Simulation summary

We ran DFT (r2SCAN) on RhCoCuNi (space group Pmm2) (remark: doubtful: it includes the strain energy of another functional's geometry) and found that its energy of mixing from RhCo2Ni and RhCu2Ni in the Pmm2 structure is 50.08 meV/atom.